compound  space group  method  net spin moment [μ_B/atom]
Al3 Ga1 Nb4 Ru4 Ti4  P-43m  DFT (r2SCAN)  0.50